First-principles data

Sc₂Te₂S₂O₁₃ (P-1)
functional: r2SCAN shifted to the HSE06 gap
refractive index at 589 nm for light polarized at 28° to b: 1.83
real part of the refractive index at 589 nm with the electric field 13° off the a axis: 1.90
refractive index at 589 nm at 8° to the c axis: 1.92

K₂Ge₃Te₅ (C2/m)
functional: r2SCAN+rVV10 shifted to the HSE06 gap
refractive index at 589 nm at 12° to the c axis: 2.26
real part of the refractive index at 589 nm with the electric field 43° off the a axis: 3.18
refractive index n_b at 589 nm: 3.43

AgCu₂PSe₄ (I-42m)
functional: r2SCAN shifted to the HSE06 gap
real part of the refractive index at 589 nm with the electric field perpendicular to c: 4.08
c-axis refractive index at 589 nm: 4.20

La₄N₂S₃ (C2/m)
functional: r2SCAN+rVV10 shifted to the HSE06 gap
refractive index at 589 nm normal to the bc plane: 2.57
c-axis refractive index at 589 nm: 2.58
refractive index n_b at 589 nm: 2.59

KPbBrF2 (Cmcm)
functional: r2SCAN shifted to the HSE06 gap
a-axis refractive index at 589 nm: 1.86
refractive index n_b at 589 nm: 1.82
c-axis refractive index at 589 nm: 1.86

MgInVS₄ (Imma)
functional: r2SCAN shifted to the HSE06 gap
a-axis refractive index at 589 nm: 3.30
refractive index n_b at 589 nm: 2.64
c-axis refractive index at 589 nm: 2.65

Cs2NaScP2 (Ibam)
functional: r2SCAN+rVV10 shifted to the HSE06 gap
a-axis refractive index at 589 nm: 2.60
refractive index n_b at 589 nm: 2.65
c-axis refractive index at 589 nm: 3.00

C₂₄H₄₆Cl₂P₂Pd (P-1)
functional: r2SCAN+rVV10 shifted to the HSE06 gap
refractive index at 589 nm at 43° to the c axis: 1.69
real part of the refractive index at 589 nm with the electric field 37° off the a axis: 1.73
refractive index at 589 nm for light polarized at 37° to b: 1.80

SrFe₂(P₂O₇)₂ (P-1)
functional: r2SCAN+U shifted to the HSE06 gap
refractive index at 589 nm for light polarized at 29° to b: 1.74
real part of the refractive index at 589 nm with the electric field 44° off the a axis: 1.75
real part of the refractive index at 589 nm with the electric field 47° off the a axis: 1.79

RbAuTe (Pmma)
functional: r2SCAN+rVV10 shifted to the HSE06 gap
a-axis refractive index at 589 nm: 4.38
refractive index n_b at 589 nm: 2.11
c-axis refractive index at 589 nm: 3.13

Ba6La2Fe4O15 (Cc)
functional: r2SCAN+U shifted to the HSE06 gap
c-axis refractive index at 589 nm: 2.03
refractive index n_b at 589 nm: 2.06
a-axis refractive index at 589 nm: 2.07

Fr3WF8 (I-42m)
functional: r2SCAN+U shifted to the HSE06 gap
real part of the refractive index at 589 nm with the electric field perpendicular to c: 1.65
c-axis refractive index at 589 nm: 1.67

Pb(PF₆)Br (P1)
functional: r2SCAN shifted to the HSE06 gap+SOC
589 nm index of refraction with vibration direction nearly normal to (001): 1.62
real part of the refractive index at 589 nm with the electric field 8° off the a axis: 1.88
n (λ = 589 nm, E ⊥ ac): 1.98

CdSbS₂Br (C2/m)
functional: r2SCAN shifted to the HSE06 gap
refractive index at 589 nm at 33° to the c axis: 2.67
real part of the refractive index at 589 nm with the electric field 35° off the a axis: 3.09
refractive index n_b at 589 nm: 3.21

Bi2ZnCoO6 (R3)
functional: r2SCAN+U shifted to the HSE06 gap
real part of the refractive index at 589 nm with the electric field perpendicular to c: 2.68
c-axis refractive index at 589 nm: 2.49

CaMn₂O₄ (Pnma)
functional: r2SCAN+U shifted to the HSE06 gap
a-axis refractive index at 589 nm: 2.47
refractive index n_b at 589 nm: 2.29
c-axis refractive index at 589 nm: 2.64
expt.: CaMn2O4 (marokite, Pbcm): refractive index = 2.42 (at 589 nm, greatest principal value, approximate), refractive index = 2.1 (single crystal, at 589 nm, least principal value, approximate value)

Cu2TiF8 (C2/m)
functional: r2SCAN+rVV10 shifted to the HSE06 gap
refractive index n_b at 589 nm: 1.54
refractive index at 589 nm at 28° to the c axis: 1.63
real part of the refractive index at 589 nm with the electric field 15° off the a axis: 1.65

Tl2CeUS4 (P2/m)
functional: r2SCAN+rVV10 shifted to the HSE06 gap
a-axis refractive index at 589 nm: 2.36
refractive index n_b at 589 nm: 2.85
refractive index at 589 nm normal to the ab plane: 2.89

CeS₃ (P2₁/m)
functional: r2SCAN+rVV10 shifted to the HSE06 gap
real part of the refractive index at 589 nm with the electric field 43° off the a axis: 3.27
refractive index at 589 nm at 36° to the c axis: 3.31
refractive index n_b at 589 nm: 3.89

cesium hexabromotungstate(V) (CsWBr₆) (R3m)
functional: r2SCAN+U+rVV10 shifted to the HSE06 gap
real part of the refractive index at 589 nm with the electric field perpendicular to c: 2.20
c-axis refractive index at 589 nm: 2.29

LaBi3Ti3O12 (Pc)
functional: r2SCAN shifted to the HSE06 gap
refractive index at 589 nm nearly normal to the bc plane: 2.39
refractive index at 589 nm at 7° to the c axis: 2.40
refractive index n_b at 589 nm: 2.43

magnesium cobalt diphosphate (MgCoP₂O₇) (C2)
functional: r2SCAN+U shifted to the HSE06 gap
refractive index at 589 nm at 19° to the c axis: 1.68
refractive index n_b at 589 nm: 1.69
real part of the refractive index at 589 nm with the electric field 32° off the a axis: 1.69

Ca₈Sb₄H₂O (I4/mmm)
functional: r2SCAN shifted to the HSE06 gap
real part of the refractive index at 589 nm with the electric field perpendicular to c: 3.43
c-axis refractive index at 589 nm: 3.30

AgCuHgSiSe4 (I-4)
functional: r2SCAN shifted to the HSE06 gap
real part of the refractive index at 589 nm with the electric field perpendicular to c: 3.24
c-axis refractive index at 589 nm: 3.15

InNpI₆ (C2)
functional: r2SCAN+rVV10 shifted to the HSE06 gap
589 nm index of refraction with vibration direction nearly normal to (001): 2.28
real part of the refractive index at 589 nm with the electric field 30° off the a axis: 2.46
refractive index at 589 nm for light polarized at 29° to b: 2.76

KNaAuBi (P2₁/m)
functional: r2SCAN shifted to the HSE06 gap+SOC
refractive index n_b at 589 nm: 3.06
real part of the refractive index at 589 nm with the electric field 7° off the a axis: 3.16
589 nm index of refraction with vibration direction nearly normal to (001): 4.32

Na₂MnFeF₇ (Imma)
functional: r2SCAN+U shifted to the HSE06 gap
a-axis refractive index at 589 nm: 1.69
refractive index n_b at 589 nm: 1.73
c-axis refractive index at 589 nm: 1.60

OsOF5 (Pnma)
functional: r2SCAN+rVV10 shifted to the HSE06 gap
a-axis refractive index at 589 nm: 1.97
refractive index n_b at 589 nm: 1.85
c-axis refractive index at 589 nm: 2.04

Rb2LiSrBr5 (Cmc21)
functional: r2SCAN+rVV10 shifted to the HSE06 gap
a-axis refractive index at 589 nm: 1.72
refractive index n_b at 589 nm: 1.72
c-axis refractive index at 589 nm: 1.71

TlNpSnCl₆ (P-31c)
functional: r2SCAN+rVV10 shifted to the HSE06 gap
real part of the refractive index at 589 nm with the electric field perpendicular to c: 1.89
c-axis refractive index at 589 nm: 1.83

SmYO₂Br₂ (P4mm)
functional: r2SCAN+rVV10 shifted to the HSE06 gap
real part of the refractive index at 589 nm with the electric field perpendicular to c: 2.07
c-axis refractive index at 589 nm: 1.98

YScNi2Sb2 (Pm)
functional: r2SCAN shifted to the HSE06 gap+SOC
589 nm index of refraction with vibration direction nearly normal to (001): 4.29
real part of the refractive index at 589 nm with the electric field 7° off the a axis: 4.37
refractive index n_b at 589 nm: 4.37